DFT results

| crystal | symmetry | case | theory | remark | electron affinity [eV] | measured |
|---|---|---|---|---|---|---|
| Au2KTe2Tl(11-20) surface | P-3m1, no. 164 | 9.3 Å thick layer | MS0 | - | 2.88 | - |
| CaNb2O6 (calcium metaniobate) | C2/m, no. 12 | (010) face, 5.7 Å thick layer | r2SCAN+D3(BJ)-ATM | - | 2.95 | - |
| BeAg2SnS4 | I-4 | (100) surface, 5.6 Å film | r2SCAN+D3(BJ) | - | 3.44 | - |
| ordered Mg0.4Cd0.6S0.2Te0.8(11-20) surface | R3m, no. 160 | 6.7 Å thick layer | GGA-PBEsol | - | 3.59 | - |
| AlAsB2P2(100) surface | I-4m2, no. 119 | 3.4 Å thick layer | GGA-PBEsol | - | 3.95 | - |
| In2O3 | R-3 | (11-20) surface, 5.5 Å film | LDA | - | 5.63 | In2O3 (Ia-3): electron affinity = 4.5 eV |
| GaAl4N2P3 | I-4m2 | (100) surface, 7.2 Å film | r²SCAN | - | 3.97 | - |
| ILaPt | P-3m1, no. 164 | 2D sheet, 1L | HISS | - | 3.92 | - |
| ordered GaP0.5Sb0.5(11-20) surface | P3m1, no. 156 | 10.2 Å thick layer | r²SCAN | - | 3.87 | - |
| GeLi2PbS3Se(010) surface | Cm, no. 8 | 13.8 Å thick layer | GGA-PBEsol | - | 3.16 | - |
| Co3O6Rb(010) surface | C2/m, no. 12 | 4.2 Å thick layer | r²SCAN | - | 5.28 | - |
| Ba4PbAt4 | C2/m | (001) surface, 10.6 Å film | GGA-PBEsol | - | 2.91 | - |
| ilmenite-type sodium manganese trichloride(0001) surface | - | 12.3 Å thick layer | GGA-PBEsol | - | 4.30 | - |
| ordered MoS0.5SeTe0.5 | Cm, no. 8 | 2D sheet, 4 monolayers | HSE06+D3 | doubtful | 3.92 | - |
| Sn2GeSe6 | C2/m | sheet, 2 layers | r²SCAN | - | 5.53 | - |
| AsGa2In2N3(010) surface | Cm, no. 8 | 6.8 Å thick layer | r²SCAN | - | 4.37 | - |
| GeP (germanium monophosphide) | - | As replacing P in a sheet, 1 out of 18 | TASK | doubtful | 4.01 | - |
| FeAsO4 (iron(III) arsenate) | Pmn2_1, no. 31 | (100) face, 8.7 Å thick layer | r²SCAN | not the ground state | 6.51 | - |
| CuF3 (copper trifluoride) | C2/m, no. 12 | 2D sheet, 1L | rVV10 | - | 8.73 | - |
| MgI2 (magnesium diiodide) | R-3m, no. 166 | 2D sheet, 1L | r2SCAN+D3(BJ) | - | 2.44 | - |
| GeLaORh(100) surface | P4/nmm, no. 129 | 8.2 Å thick layer | GAM | - | 3.46 | - |
| RbNaHg2Br6 | R-3 | (11-20) surface, 7.1 Å film | HSE | doubtful: the cells may differ in a second way, such as a distortion that only some of them made, so their differences needn't come from the stated change | 3.66 | - |
| AlNiS2(110) surface | I-42d, no. 122 | 3.7 Å thick layer | GGA-PBEsol | - | 5.20 | - |
| Mg2Ga2S5 | P-3m1 | sheet, 2 layers | r2SCAN+D3(BJ) | - | 3.82 | - |